Calculated properties

* Cs1 Li1 Mn1 Te2 (I-4m2): DFT (PBEsol) (remark: not the ground state) formation energy -0.71 eV/atom
* NbO (Pm-3m), -1% uniaxial strain along [111]: r2SCAN meta-GGA lattice constant a 4.213 Å, density 7.258 g/cm³, mean distance to the nearest neighbour 2.106 Å, shortest distance from O to its first shell of neighbours 2.106 Å, longest distance from O to its first shell of neighbours 2.106 Å, mean transverse strain 0.300 %; vs experiment: unstrained NbO (cubic, Pm-3m): a = 4.211 Å, density 7.3 g/cm³ (theoretical density)
* Fe2 Rh1 (Fd-3m): r2SCAN meta-GGA lowest optical phonon at the zone centre (negative if imaginary) 71.59 cm⁻¹
* La1 O6 Sc3 (R3): DFT (PBEsol) static dielectric constant 23.7
* Pb1 Pt2 Si1 Ti2 (R3m), constrained to the Ti2Pt2GeSi lattice: DFT-LDA calculated smallest direct gap 1.168 eV
* CdPbSSe (P-6m2): HSE06 hybrid DFT formation energy -0.55 eV/atom
* Ru2 V1 Zn1 (P4/mmm), uniaxial strain ε = -1.5% along [110]: DFT (PBEsol) (remark: doubtful: differences from other cells or methods may come from unequal k-meshes, smearings or other settings) lowest optical phonon at the zone centre (negative if imaginary) -44.19 cm⁻¹
* Al1 N6 Sc5 (P2/m): HSE06 hybrid DFT calculated band gap 1.17 eV